Calculated properties

trigonal WMo5N3 [P3m1, No. 156], neutral V_N defect (site 3 of 3), cell size N_atoms = 36 by DFT (PBEsol) → density of states N(E) averaged over approximately E_F ± 0.4 eV 0.620 states/eV per atom
orthorhombic ordered Ga0.125Al0.875N [Fmm2, No. 42] by HSE12 → theoretical maximum gap around the Fermi energy 4.745 eV, theoretical energy gap between occupied and unoccupied states 4.745 eV
Ta2NiPd3Au2 [C222] by r2SCAN meta-GGA → atomic volume 15.3 Å^3/atom
BaMgF4, slab model of the (010) surface, ~7 Å thick, outermost F replaced by H by HSE06 hybrid DFT → electron affinity χ 1.73 eV